When the (001) surface of Pd29Tl7 [Pmm2] is calculated with PET-MAD, on structures that it relaxed and DFT didn't (remark: on the Pd5Tl side of (001), next to Pd), the activation energy for dissociative chemisorption of H2O(g) (ML potential energies and geometries) is 0.27 eV, the MLIP activation barrier Ea for dissociation of adsorbed H2O at MLIP-optimized geometries is 0.76 eV, the H2O dissociation TS energy from a machine-learning potential on structures it optimized is 0.27 eV and the E_ads(dissociated H2O, adjacent fragments, MLIP//MLIP) is -0.36 eV.
When cubic Re2FeNi12Ir8B6 (1 1 1) [#225] is calculated with PET-MAD, on structures that it relaxed and DFT didn't (remark: on the Ir side of (111), with the saddle 0.03 eV below the gas), the activation energy for dissociative chemisorption of H2O(g) (ML potential energies and geometries) is 0.00 eV.